Computed values

Q: What does r²SCAN+rVV10 give for C$_{6}$H$_{4}$Ag$_{2}$N$_{4}$ (P2$_{1}$/c)?
A: The ΔH$_{f}$ is 0.17 eV per atom.